Formula  Symmetry  Method  Remark  Result
LaHf2CuP4  Cmcm, orthorhombic  r²SCAN  -  imaginary part of the interband dielectric function at 0.5 eV 18; imaginary part of the interband dielectric function at 0.75 eV 16; imaginary part of the interband dielectric function at 1 eV 9.0; imaginary part of the interband dielectric function at 1.25 eV 9.2; imaginary part of the interband dielectric function at 1.5 eV 8.5; imaginary part of the interband dielectric function at 2 eV 21
PbBeF4  I4_1/amd, tetragonal  r²SCAN  -  average volume of lead atoms by Bader partitioning 20.3 Å^3; average volume of beryllium atoms by Bader partitioning 1.3 Å^3; average volume of fluorine atoms by Bader partitioning 16.2 Å^3
CsKO  R3m, rhombohedral  r2SCAN+rVV10 shifted to the HSE06 gap  -  long-wavelength refractive index 1.88; high-frequency relative permittivity 3.52; index of refraction n for 589 nm light 1.97; long-wavelength refractive-index anisotropy 0.014; Δn at 589 nm 0.023; photon energy at which the direct absorption coefficient reaches 1 μm⁻¹ 3.15 eV
HfTi2NiPd3As4  Pm, monoclinic  r²SCAN  -  shear modulus G 58.6 GPa; modulus of elasticity 154 GPa; Poisson coefficient 0.32; mass density 8.69 g/cm3; B 140 GPa; elastic anisotropy index Aᵁ 0.21
Y2Mn2C3  C2/m, monoclinic  r²SCAN  -  unscreened plasma energy of the conduction electrons 2.88 eV; smallest principal Drude plasma energy ħω_p 1.70 eV; lowest bulk plasmon energy 17.23 eV; αs (opaque sample) 51 %; visible light transmittance of a 10 nm film 31 %; spectral extent of optical hyperbolicity 0.00 eV
BaAg2SiTeS3  P1  r2SCAN+rVV10  -  volume per atom 24.8 A^3/atom
Zr2TaCo2  Immm, orthorhombic  r²SCAN  -  calculated energy gap including spin-orbit interaction 0.00 eV
Sc3RuAl2  P4/mmm  r²SCAN  -  absolute value of the nuclear quadrupole coupling constant of aluminum 1.47 MHz; highest Al NQR frequency 0.442 MHz
SrMgAu2In  I-4m2, tetragonal  r²SCAN  -  average volume of strontium atoms by Bader partitioning 20.1 Å^3; average volume of magnesium atoms by Bader partitioning 7.4 Å^3; average volume of gold atoms by Bader partitioning 34.0 Å^3; average volume of indium atoms by Bader partitioning 25.2 Å^3
LaPd2Al2  I4/mmm, tetragonal  r²SCAN  -  average QTAIM charge of La 1.59 e; average QTAIM charge of Pd -2.29 e; average QTAIM charge of Al 1.49 e
Sr2ZnSi3  Fmmm, orthorhombic  r²SCAN  -  real part of the relative permittivity at 633 nm 5.9; imaginary part of the dielectric function at 633 nm 4.9
MgMnAu6  C2/m  r²SCAN  -  d ln M/d ln V 0.20; B 132 GPa
TlBi2CrO6  R3, rhombohedral  r2SCAN+U  -  Cr atomic magnetic moment μ(Cr) 2.45 μB
Zr4IrBi2  I4/mcm, tetragonal  r²SCAN  -  C11 146 GPa; C12 55.2 GPa; C13 50.4 GPa; C33 202 GPa; C44 43.0 GPa; C66 62.3 GPa
ScHf3Mo8  R3m, rhombohedral  r²SCAN  -  average QTAIM charge of Sc 1.53 e; average QTAIM charge of Hf 1.37 e; average QTAIM charge of Mo -0.71 e
IrPt4  I4/m, tetragonal  r²SCAN  -  plasma frequency 5.66 eV; root-mean-square Fermi velocity 3.58 ×10⁵ m/s; ρλ 6.28 ×10⁻¹⁶ Ω m²; minimum plasma energy ħω_p 5.65 eV; max. plasma freq. 5.68 eV; resistivity–mean free path product along the best axis 6.11 ×10⁻¹⁶ Ω m²
FrNdZnSe3  Cmcm, orthorhombic  r2SCAN+rVV10 shifted to the HSE06 gap  -  long-wavelength refractive index 2.31; high-frequency relative permittivity 5.35; index of refraction n for 589 nm light 2.46; long-wavelength refractive-index anisotropy 0.118; Δn at 589 nm 0.153; Abbe no. 11
Pd5Cu2  C2/c, monoclinic  r²SCAN  -  resistivity–mean free path product along the worst axis 16.5 ×10⁻¹⁶ Ω m²; spin polarization P of the electric current 39 %
Nb6W5Mo  Immm, orthorhombic  r²SCAN  -  nearest-neighbour Nb–Mo distance 2.79 angstrom; nearest-neighbour Nb–W distance 2.79 angstrom
Ba2(O2)F2  C2/m, monoclinic  r²SCAN  elastically unstable  mass density 5.06 g/cm3
K2Ag2US4  C2/m, monoclinic  r²SCAN  -  calculated lowest direct bandgap 0.70 eV; calculated energy gap including spin-orbit interaction 0.44 eV
Ba2AuZn  R3m, rhombohedral  r2SCAN+rVV10  metallic, and in good metals electrons carry most of the heat  ratio of bulk modulus to shear modulus 3.26; longitudinal sound velocity 2.09 km s⁻¹; transverse sound velocity 0.97 km s⁻¹; average elastic wave velocity vm 1.10 km s⁻¹; Debye temperature (ΘD) 96 K; minimal lattice thermal conductivity (k_min) 0.20 W/(m K)
C8H12O4S  P2_1, monoclinic  r2SCAN+SOC  -  valence-band spin splitting Δv 0.00 meV; spin-splitting energy ΔE (CB) 0.00 meV
NaAgP2O6  C2/c, monoclinic  r²SCAN  -  EFG Vzz (Na) -1.54 ×10²¹ V/m²; asymmetry parameter η of the Na EFG tensor 0.16; absolute value of the nuclear quadrupole coupling constant of sodium 3.87 MHz; highest Na NQR frequency 1.94 MHz; EFG Vzz (Ag) 6.52 ×10²¹ V/m²; asymmetry parameter η of the Ag EFG tensor 0.37